DFT results

| Compound | Case | Functional | Remark | Stable charge with the Fermi level at the VBM of monoclinic HfO2 [e] | Stable charge with the Fermi level at the CBM of monoclinic HfO2 [e] |
|---|---|---|---|---|---|
| missing O atom with 2 La in place of 2 of its Hf neighbours near the interface of monoclinic HfO2(001) on amorphous SiO2 | 0.2 Å into the monoclinic HfO2 from interface 1 | HISS | one site in one model; shallow levels aren't counted; the defect moves or rebonds away from this site | 0.00 | -2 |